[DFT-r2SCAN] tetragonal Al2BP3 (space group I-4m2, #119), +4.5% [001]/[110] shear strain: energy relative to the unstrained structure = 8.602 meV per atom, shear stress σ_s = 3.521 GPa
[r2SCAN+D4+SOC] AgZn2InO4 (space group I-42m), -2% uniaxial strain along [110]: energy relative to the unstrained structure = 1.262 meV per atom, longitudinal stress in uniaxial tension (+) or compression (−) = -1.486 GPa
[MACE-MPA-0+D3(BJ) (machine-learned potential)] monoclinic CuNbO3 (space group C2/m, #12), (001) biaxial strain, ε = +2%: energy relative to the unstrained structure = 3.665 meV per atom, average in-plane normal stress (+ tensile, − compressive) = 2.138 GPa
[DFT-PBEsol] Cu2CaGeTe4 (space group I-42m), -1.6% biaxial strain in the (100) plane: energy relative to the unstrained structure = 1.310 meV per atom, average in-plane normal stress (+ tensile, − compressive) = -0.445 GPa
[PET-OMat-S (machine-learned potential)] ZrO2 (space group Pca21), +1% biaxial strain in the (010) plane: energy relative to the unstrained structure = 2.478 meV per atom, average in-plane normal stress (+ tensile, − compressive) = 3.299 GPa
[BEEF-vdW] tetragonal Zn4SSe2Te (space group I-42m, #121), under uniaxial strain of -1% in the [001] direction: energy relative to the unstrained structure = 0.369 meV per atom, longitudinal stress in uniaxial tension (+) or compression (−) = -0.433 GPa
[GFN1-xTB (tight binding)] hexagonal BN (space group P-6m2, #187), under uniaxial strain of +1.5% in the [0001] direction: energy relative to the unstrained structure = 0.067 meV per atom, longitudinal stress in uniaxial tension (+) or compression (−) = 0.145 GPa
[DFT-r2SCAN] ottemannite (Sn2S3) (space group Pnma), +1.5% uniaxial strain along [010], other dimensions held: energy relative to the unstrained structure = 1.533 meV per atom, longitudinal stress in uniaxial tension (+) or compression (−) = 1.297 GPa
[vdW-DF3-opt1] trigonal Ga2AlN3 (space group P3m1, #156), under uniaxial strain of +3% in the [0001] direction: energy relative to the unstrained structure = 11.29 meV per atom, longitudinal stress in uniaxial tension (+) or compression (−) = 10.88 GPa
[DFT (LDA)] cubic SrPdF6 (space group Fm-3m, #225), (001) biaxial strain, ε = +3%: energy relative to the unstrained structure = 13.93 meV per atom, average in-plane normal stress (+ tensile, − compressive) = 3.922 GPa
[PET-OMAD-S (machine-learned potential)] Si3GeSn2 (space group I-4m2), +3% biaxial strain in the (001) plane: energy relative to the unstrained structure = 11.96 meV per atom, average in-plane normal stress (+ tensile, − compressive) = 2.454 GPa
[PET-OMat-S+D3(BJ) (machine-learned potential)] SnGeO4 (space group Cmmm), -1.5% biaxial strain in the (001) plane: energy relative to the unstrained structure = 5.099 meV per atom, average in-plane normal stress (+ tensile, − compressive) = -5.054 GPa
[DFT-PBEsol] β-BeO, (110) biaxial strain, ε = +1.5%: energy relative to the unstrained structure = 4.656 meV per atom, average in-plane normal stress (+ tensile, − compressive) = 6.833 GPa
[DFT-r2SCAN] Sr3PbSe4 (space group P4/mmm), +0.5% biaxial strain in the (001) plane: energy relative to the unstrained structure = 0.565 meV per atom, average in-plane normal stress (+ tensile, − compressive) = 0.582 GPa
[vdW-DF3-opt1] tetragonal MgHgTe2 (space group P-4m2, #115), (001) biaxial strain, ε = +1%: energy relative to the unstrained structure = 0.732 meV per atom, average in-plane normal stress (+ tensile, − compressive) = 0.340 GPa
[PET-OMat-S (machine-learned potential)] cubic Li4Cl3Br (space group Pm-3m, #221), (001) biaxial strain, ε = +2.4%: energy relative to the unstrained structure = 2.968 meV per atom, average in-plane normal stress (+ tensile, − compressive) = 1.033 GPa